compound & space group & case & theory & remark & electron work function [eV] & experiment \\
\hline
PtSi & Pnma & (110) surface, outer planes as cut: Si/Pt/Pt/Si at depths of 0.0/0.5/0.6/1.1 Å, axes: 5.7 × 3.6 × 6.0 Å & r²SCAN+rVV10//rev-vdW-DF2 & not checked against measurements & 5.03 & PtSi (Pnma): work function = 4.97 eV \\
NiAl & Pm$\bar{3}$m, cubic & (5 5 $\bar{1}$) facet, unreconstructed stepped surface with (110) terraces, edge termination favoured by PBEsol at midpoint chemical potentials, minimum coordination number 7 (on Al), Al-enriched by 0.5 atoms per period vs. bulk and terraces & PBEsol & not checked against measurements & 4.69 & - \\
RhSi & Pnma & (100) surface, outer planes as cut: Si/Si/Rh/Rh at depths of 0.0/0.7/1.7/1.8 Å, axes: 5.6 × 3.1 × 6.4 Å & optB88-vdW//rev-vdW-DF2 & not checked against measurements & 5.06 & - \\
Al$_{3}$Ta & I4/mmm, tetragonal & (103) facet, outer planes as cut: Al/Al/Ta/Al at depths of 0.0/0.6/1.1/1.7 Å, axes: 3.8 × 3.8 × 8.6 Å & RPBE//rev-vdW-DF2 & not checked against measurements & 4.27 & Al3Ta (phase not stated): work function = 3 eV (1500 K, approximate) \\
MoSi$_{2}$ & - & (1 1 $\bar{1}$) facet, C11b structure, unreconstructed, vicinal to (110), lowest-energy edge termination in PBEsol at midway chemical potentials, whose least coordinated atom is Si with 5 neighbours, with 1 more Si atom per period than the crystal and its terraces would have & r²SCAN+rVV10 on rescaled PBEsol geometries & not checked against measurements & 4.40 & - \\
Cu(111) under 1.5% of biaxial tension & - & - & PBEsol & - & 4.89 & - \\
NiSi & Pnma, orthorhombic & (111) facet, outer planes as cut: Si/Ni/Ni/Si at depths of 0.0/0.7/1.0/1.7 Å, axes: 5.2 × 3.4 × 5.6 Å & optB88-vdW//rev-vdW-DF2 & not checked against measurements; the surface reconstructs far from this termination & 4.95 & NiSi (Pnma): work function = 4.82 eV \\
TiSi$_{2}$ & Fddd, orthorhombic & (110) facet, outer planes as cut: Si2/Ti2/Si2/Si2 at depths of 0.0/0.7/1.4/2.1 Å, axes: 4.8 × 8.3 × 8.5 Å & rev-vdW-DF2 & not checked against measurements & 4.35 & TiSi2 (Fddd): work function = 4.1 eV \\
CuAl$_{2}$ & I4/mcm, tetragonal & (301) facet, outer planes as cut: Al/Al/Cu/Al at depths of 0.0/0.1/0.5/0.9 Å, axes: 6.0 × 6.0 × 4.9 Å & RPBE//rev-vdW-DF2 & not checked against measurements & 4.01 & - \\
Rh$_{2}$Si & Pnma, orthorhombic & (100) facet, outer planes as cut: Si/Rh/Rh/Rh at depths of 0.0/0.3/1.1/1.3 Å, axes: 5.5 × 3.9 × 7.4 Å & RPBE//rev-vdW-DF2 & not checked against measurements & 4.56 & - \\
CoSi$_{2}$ & - & (331) facet, fluorite structure, unreconstructed, vicinal to (111), terraces terminated by a complete Si-Co-Si trilayer, third most stable edge termination in PBEsol at mid-range chemical potentials, lowest-coordinated atom 4-fold Co, Si deficit of 1 per period relative to bulk plus terraces & LDA on rescaled PBEsol geometries & not checked against measurements & 4.86 & - \\
Pt & Fm$\bar{3}$m, cubic & (111) facet, slab t = 15.9 Å, (1×1) relaxed, layer spacing at cut d = 2.27 Å & r²SCAN & a lower, probably false magnetic state was set aside & 5.75 & work function = 5.7 eV ((111) face, experimental) \\
Co & P6$_{3}$/mmc, hexagonal & (01$\bar{1}$6) facet, miscut from (0001), without reconstruction & LDA on rescaled PBEsol geometries & not checked against measurements & 4.98 & Co (phase not stated): work function = 5 eV (clean surface in vacuum) \\
RuAl & Pm$\bar{3}$m, cubic & (3 $\bar{1}$ 1) facet, unreconstructed, vicinal to Al-ended (100), lowest-energy edge termination in PBEsol at midway chemical potentials, whose least coordinated atom is Al with 6 neighbours, stoichiometric & r²SCAN+rVV10 on rescaled PBEsol geometries & not checked against measurements & 4.19 & - \\
TiN & Fm$\bar{3}$m, cubic & (3 $\bar{1}$ 1) facet, unreconstructed stepped surface with (100) terraces, edge termination ranked second in stability by PBEsol at midpoint chemical potentials, minimum coordination number 3 (on Ti), N-deficient by 0.5 atoms per period vs. bulk and terraces & LDA on rescaled PBEsol geometries & not checked against measurements & 3.58 & - \\
HfSi & Pnma, orthorhombic & (201) facet, outer planes as cut: Hf/Hf/HfSi/Si at depths of 0.0/0.1/0.7/1.4 Å, axes: 6.9 × 3.8 × 5.2 Å & optB88-vdW//rev-vdW-DF2 & not checked against measurements & 3.75 & - \\